DFT results

DFT (PBEsol) predicts that orthorhombic SrScZn₄ [Pmmm] has an elastic Debye temperature of 290.0 K. SevenNet-0 (machine-learned potential) predicts that rhombohedral Ba₂PtCu [R3m] has a lowest optical phonon at the zone centre (negative if imaginary) of 50.01 cm⁻¹.